single boron solute atom on a substitutional site 3.1 Å below the (100) surface of tungsten, B moves off-site on relaxation
functional: BEEF-vdW on rescaled rev-vdW-DF2 geometries
remark: the same calculation in rev-vdW-DF2 missed its lab check on pure metals
formation energy of substitutional B at the W site relative to BH₃(g) − 3/2 H₂(g) and W(s): 1.52 eV
seg. energy (ref. like site at depth 4.6 Å, negative favors this site): -0.65 eV